First-principles data

We ran HSE06 at r²SCAN's lattice on O-site F paired with the H interstitial (F_O–H_i) in MgO (C3v-symmetric defect, net charge 0) and found that its interatomic distance d_H–Mg from the defect H, averaged over 3 adjacent Mg atoms is 1.765 Å and its fluorine–hydrogen bond distance in the defect center is 1.887 Å.